| crystal | system | method | minimum intra-cluster Bi-Bi bond length [Å] | shortest distance to a surface O atom [Å] | sum of the Bader charges of the cluster atoms [e] | Hirshfeld net spin population N↑ − N↓ of the cluster [Bohr magnetons] | energy to detach the cluster from the support with its shape held frozen (positive if bound) [eV] |
|---|---|---|---|---|---|---|---|
| Bi_3 on hydroxylated m-HfO2(-111) (2.3 terminal and 2.3 bridging OH groups per nm²) | lowest heaped or upright form | r²SCAN+rVV10 | 2.92 | 2.28 | 0.13 | 0.8 | 1.31 |